| Crystal | Functional | Length of the newly formed Ir–H bond in the first product [Å] | Mayer bond order (MBO) of the newly formed Ir–H bond in the first product | Hirshfeld partial charge on the Ir atom of the first product [e] | r(Si–Cl) for the bond formed in the second product [Å] | Mayer bond order between the newly bonded Si and Cl atoms in the second product | Hirshfeld net atomic charge on the silicon atom at the site of reaction in the second product [e] |
|---|---|---|---|---|---|---|---|
| bimolecular gas-phase exchange IrCl(CO)3 + Si2H6 → IrH(CO)3 + SiH3SiH2Cl | ωB97X-D3(BJ) | 1.65 | 0.78 | -0.10 | 2.06 | 1.11 | 0.25 |